crystal & space group & theory & remark & E$_{mix}$ (ref. Sr$_{2}$TiO$_{4}$ and Sr$_{2}$HfO$_{4}$, both I4/mmm) [meV/atom] \\
\hline
Sr4HfTiO8 & Cmmm & WC & doubtful: it includes the strain energy of another functional's geometry & 4.571 \\